Calculated properties

Ir(111)-supported Rh layer
functional: RPBE with the computational hydrogen electrode
oxygen reduction overpotential: 1.13 V